## monoclinic HfZrSe3S3 in Pm, As-for-S substitution (As_{S}) (site 3 of 3), 1 in every 12 substituted
MACE-MPA-0+D3(BJ) (machine-learned potential) results
substitution energy: 1.90 eV

## monoclinic ordered Sc0.8In0.2N in C2/m, O-for-N substitution (O_{N}) (next to 6 Sc), 1 in every 15 substituted
MACE-MPA-0 (machine-learned potential) results
substitution energy: -3.06 eV

## Ta2W2GeSi7 in Cm, Al substituting for Ge, 1 in 4
PBEsol results
substitution energy: 0.12 eV

## 3R-CaSi2 in R-3m, Ga substituting for Si, 1 in 32
PBE results
remark: doubtful: it includes the strain energy of another functional's geometry
substitution energy: 0.15 eV

## B1 tantalum monocarbide, P-for-C substitution (P_{C}), 1 in every 16 substituted
PET-OMat-S (machine-learned potential) results
substitution energy: 1.71 eV

## Ga4Se3S, Ge substituting for Ga (site 4 of 4) in a sheet, 1 in 16
SCAN results
remark: doubtful: it includes the strain energy of another functional's geometry
substitution energy: 1.90 eV

## HgCdZn2S4 in P3m1, Cu substituting for Zn (site 2 of 2), 1 in 8
r²SCAN results
substitution energy: 1.87 eV

## NbMoS4 in P-6m2, In substituting for Nb, 1 in 4
SevenNet-0 (machine-learned potential) results
remark: doubtful: it includes the strain energy of another functional's geometry
substitution energy: 3.42 eV